Simulation summary

Compound, Symmetry, Case, Theory, Remark, Result
Hf, P63/mmc, "Pt migration by the vacancy mechanism, on Hf's site, paired with a vacancy of Hf", PBEsol on r²SCAN geometries, the same calculation in r2SCAN missed its lab check on differences between solutes, Q with thermal equilibrium vacancies 3.13 eV; E_a for diffusion at constant c_v 0.77 eV
Mo, No. 229, "Ru-S complex formed by replacing two Mo atoms with one Ru and one S, 108-site supercell", PBEsol on rescaled r²SCAN geometries, the same calculation in r2SCAN missed its lab check on indium's pairs in Cu and Ag, E_b of the most stable configuration found (E_b > 0 for attraction) 0.338 eV
Si, -, substitutional S, HSE06, "unreliable, as a larger cell changes the relaxation energy greatly", "d_FC (electron capture, initial charge state +2) 0.09 eV"
amorphous GaZnO_x (Ga/Zn = 1/5), -, "O atom (bonded to 4 Zn at 1.98 to 2.27 Å), defect-free, quenched sample 5", r2SCAN, such values missed their lab check; a learned potential made the glass, NQCC C_Q for ¹⁷O 3.85 MHz; EFG tensor asymmetry 0.61
the aqueous cleavage of the Hf-O bond of Hf(OH)3-OHf(OH)3 (a cluster model of HfO2) by HF2⁻ with NH4⁺, -, "3 further explicit waters, etchant at 1 mol/L, its parts already together, a path on which the metal first binds the new group", LC-ωPBE-D3(BJ)/SMD//B3LYP-D4, "this method missed its lab check; the metal has fewer neighbors than in many solids, so may react far more easily than its film; the metal may hold too few waters; ωB97M-V's barriers on metals are below measured ones; forms with a further bridge, which can be much lower, were left out", "ΔG‡ at 25 °C (maximum rise in G from the reactants or any prior minimum) 52.1 kJ mol⁻¹; log₁₀(k_TST/s⁻¹) per bond (25 °C, [preassociated etchant] = 1 M) 3.7"
the reaction SiH2I2* → SiH2I* + I* on Co/Si-terminated CoSi(100) precovered with 3.4 CH2CHCH2 per nm², -, 1.17 nm² cell, rev-vdW-DF2, "this method missed its lab check on clean surfaces' barriers; the layer rearranges into a higher form than its reference, and a lower one may exist; the barrier may be too high, as the path starts above the reactants' lowest state", reverse reaction barrier with respect to separately adsorbed products 1.58 eV
m-HfO2, -, "interstitial O adjacent to Nb incorporated on the Hf sublattice, charge 0, spin 1/2, about C1 symmetry, nucleus: Hf with 8 O at 2.06 to 2.34 Å, 2.11 Å from the atom with the most spin", PBEsol on HSE06 geometries, this charge is never the stable one, spin density integrated over the atom's Voronoi cell -0.011 electrons
m-ZrO2, -, "Hf incorporated on the Zr sublattice adjacent to Ge incorporated on the Zr sublattice, charge 0, atom: Hf with 7 O at 2.04 to 2.24 Å, part of the defect", r2SCAN, -, ground-state q_Bader(Hf) 2.65 e